Calculated properties

## zinc-blende GaAs (space group F-43m), Sn on As's site, charge 0, spin 1/2, about C1 symmetry, nucleus: As with 4 Ga at 2.44 to 2.46 Å, 4.06 Å from the atom with the most spin
PBEsol on HSE06 geometries results
remark: probably depends on the cell's size; sensitive to the k-mesh; the isotropic part lacks core polarization; in a test radical the isotropic part was over 25% off the all-electron value
isotropic ⁷⁵As hyperfine coupling a: 8.99 MHz
axial ⁷⁵As hyperfine coupling b (A∥ = a + 2b): 15.0 MHz